Simulation summary

Crystal & Space group & System & Theory & Remark & Result \\
\hline
orthorhombic NaIn$_{2}$I$_{3}$ & Immm & - & SevenNet-0 (machine-learned potential) & - & Hill shear modulus 5.31 GPa; VRH Young's modulus 14.04 GPa; VRH Poisson's ratio 0.322; longitudinal sound velocity v$_{l}$ (polycrystalline) 2.167 km s⁻¹; polycrystalline transverse sound velocity 1.111 km s⁻¹; Debye temperature from elastic wave velocities 107.7 K \\
tetragonal BaIrPb & P4/nmm & - & HSE06 & - & electronic DOS in a window of about ±0.2 eV centered on the Fermi energy 0.469 states/eV per atom \\
rhombohedral HfTa$_{3}$Nb$_{3}$C$_{7}$ & R3m & pressurized to 5 GPa & r2SCAN & - & electronic DOS in a window of about ±0.4 eV centered on the Fermi energy 0.295 states/eV per atom \\
monoclinic Cu$_{2}$ZnPbSe$_{3}$Te & Cm & - & PBEsol & - & calculated band gap 0.0 eV \\
hexagonal TiPt$_{6}$Ge$_{6}$ & P6/mmm & - & HISS & - & electronic DOS in a window of about ±0.4 eV centered on the Fermi energy 0.310 states/eV per atom; spin polarization near the Fermi level 4.43 %; maximum site-projected spin moment 1.565 μB \\
tetragonal CrFe$_{2}$Ni$_{5}$ & I4/mmm & -2% (001) biaxial strain & r2SCAN & doubtful: it relaxed to a cell whose proportions differ from the given one's by over 8% & electronic DOS in a window of about ±0.2 eV centered on the Fermi energy 0.814 states/eV per atom; spin polarization near the Fermi level -22.87 %; maximum site-projected spin moment 3.115 μB; E$_{strained}$ − E$_{unstrained}$ 4.970 meV atom⁻¹; average in-plane normal stress (+ tensile, − compressive) -2.779 GPa \\
orthorhombic Zr$_{3}$Ru$_{2}$Cu & Cmmm & fixed Zr$_{3}$Fe$_{2}$Cu cell & PBEsol & - & calculated band gap 0.0 eV \\
HfZrAg & Immm & - & PET-MAD-S 1.6 (machine-learned potential) & - & polycrystalline transverse sound velocity 2.154 km s⁻¹; Debye temperature from elastic wave velocities 260.1 K \\
MnNi7 & P-6m2 & - & r2SCAN & - & mean atomic volume 11 Å^3/atom \\
hexagonal Ti$_{4}$ZrSiN$_{2}$ & P$\bar{6}$m2 & - & r2SCAN+SOC & - & electronic DOS in a window of about ±0.2 eV centered on the Fermi energy 0.634 states/eV per atom \\
orthorhombic PbSnMgTe$_{3}$ & Imm2 & - & HSE06 & - & calculated band gap 0.4 eV \\
YCO & C2/m & - & r2SCAN & - & calculated band gap 3.4 eV \\
Ti2VNi3 & R-3m & - & PET-OMat-S (machine-learned potential) & - & elastic constant C$_{44}$ 54.88 GPa; VRH Poisson's ratio 0.307; longitudinal sound velocity v$_{l}$ (polycrystalline) 6.193 km s⁻¹; polycrystalline transverse sound velocity 3.268 km s⁻¹; Debye temperature from elastic wave velocities 460.9 K \\
HfRhPb & Pnma & - & HISS & - & mean atomic volume 20 Å^3/atom \\
cubic MnCuZn$_{6}$ & Fm$\bar{3}$m & - & MACE-MPA-0 (machine-learned potential) & not the ground state & bulk modulus K 89 GPa \\
monoclinic W$_{3}$Cu$_{2}$Al$_{4}$ & C2/m & - & PET-OMAD-S (machine-learned potential) & - & formation energy from the elements 0.1 eV/atom \\